{"formula": "gaseous Cr(CO)5", "xc": "PBE0-D3(BJ)", "dipole moment [D]": 2.30, "HOMO energy [eV]": -7.08, "theoretical HOMO-LUMO gap [eV]": 3.70, "zero-point energy [kJ/mol]": 112.5, "standard entropy at 298 K [J/(mol K)]": 430, "harmonic wavenumber of the strongest infrared band [cm-1]": 2081}